Simulation summary

Calculations on neutral P(Te) (site 2 of 2) in La4SnPTe2 [P2/m, no. 10] (32 atoms per supercell) with r2SCAN yield a DOS within ~0.4 eV of EF of 0.318 states/eV per atom. With HSE06, we obtain for the (010) surface of Ca2Cu2Ga [C2/c] (8.3 Å film) a calculated VBM–CBM gap of 0.00 eV. Calculations on Mo2SSe3 [Pmm2] with PBEsol+DMFT yield a largest long-lived d-shell local moment in the paramagnetic state of 0.065 μB and an instantaneous d-shell moment (maximum over sites) of 1.752 μB. Calculations on the (001) surface of Ta2MoO6 [P42/mnm] (8.5 Å film) with SCAN+rVV10 yield a calculated VBM–CBM gap of 0.00 eV. Calculations on Ba2LaAcO4I2 [Amm2] with r2SCAN yield a Debye temperature from elastic constants of 194.6 K. With PBEsol, we obtain for Sr2Ag2AsSb [Amm2] a volume per atom of 25.9 Å^3/atom. Calculations on neutral v(Pd) (next to 8 Pd, 2 Pt and 2 V) in VPt2Pd6 [Fmmm, no. 69] (27 atoms per supercell) with PBEsol yield a DOS within ~0.4 eV of EF of 0.978 states/eV per atom. With optB88-vdW, we obtain for Ca4Pd2N [I4/mmm, no. 139] a DOS within ~0.4 eV of EF of 0.438 states/eV per atom.